Calculated properties

[r²SCAN] TaNiCu2 (No. 59): density of states within about 0.2 eV of the Fermi energy = 0.516 states/eV per atom
[LDA] Co5Ni (No. 65): density of states within about 0.2 eV of the Fermi energy = 1.137 states/eV per atom, spin polarisation of the electronic states near the Fermi level = -70.26 %, maximum local spin moment = 1.628 μB
[vdW-DF] TiMoSe4 (No. 10): density of states within about 0.2 eV of the Fermi energy = 0.626 states/eV per atom
[PBEsol] Zr3Fe2Cu (No. 65), under biaxial strain of +2% in the (001) plane: density of states within about 0.2 eV of the Fermi energy = 0.690 states/eV per atom, strain energy per atom = 9.991 meV atom⁻¹, average in-plane stress (tensile positive) = 5.171 GPa
[AM05] V4TiC5 (No. 166), at a pressure of 1.5 GPa: density of states within about 0.2 eV of the Fermi energy = 0.415 states/eV per atom
[PBEsol] Fe2Pd2Ni3 (No. 12): density of states within about 0.2 eV of the Fermi energy = 0.969 states/eV per atom, spin polarisation of the electronic states near the Fermi level = -70.42 %, maximum local spin moment = 2.816 μB
[WC] Pd5ZnAl2 (Cmmm): density of states within about 0.2 eV of the Fermi energy = 0.189 states/eV per atom
[PBEsol] CeNi (R-3m): density of states within about 0.2 eV of the Fermi energy = 1.805 states/eV per atom, mean Fermi speed = 2.490 10⁵ m/s, total-energy difference E − E_Cmcm = 423.1 meV atom⁻¹
[PBEsol] La4Ag2PbGa (No. 166), uniaxial strain ∥ [11-20]: +1.2%: density of states within about 0.2 eV of the Fermi energy = 0.979 states/eV per atom, strain energy per atom = 0.423 meV atom⁻¹, axial stress under uniaxial loading (tensile positive) = 0.417 GPa
[r2SCAN-L] A15 V3Sn, under biaxial strain of -1.5% in the (111) plane, other dimensions fixed (remark: doubtful: the average over energy may be far from the value at the Fermi level itself, and can even change the other way): density of states within about 0.2 eV of the Fermi energy = 1.508 states/eV per atom
[rev-vdW-DF2] AgAuNiBi (P3m1): density of states within about 0.2 eV of the Fermi energy = 0.521 states/eV per atom, mean Fermi speed = 5.442 10⁵ m/s
[HSE06] Pt5Co2Sn (I4/mmm), on the lattice of Ni5Co2Sn: density of states within about 0.2 eV of the Fermi energy = 0.254 states/eV per atom, spin polarisation of the electronic states near the Fermi level = 3.21 %, maximum local spin moment = 2.084 μB
[r²SCAN] Pd2BiTe (No. 187): density of states within about 0.2 eV of the Fermi energy = 0.479 states/eV per atom, mean Fermi speed = 6.232 10⁵ m/s
[LDA] Nb5CN4 (No. 166), at a pressure of 10 GPa: density of states within about 0.2 eV of the Fermi energy = 0.413 states/eV per atom
[PBEsol] Ba4NiP (P2/m), on the lattice of Ba4PtP: density of states within about 0.2 eV of the Fermi energy = 0.698 states/eV per atom
[PBEsol] FeB-type MnB (Pnma): density of states within about 0.2 eV of the Fermi energy = 0.619 states/eV per atom, spin polarisation of the electronic states near the Fermi level = 31.93 %, maximum local spin moment = 1.777 μB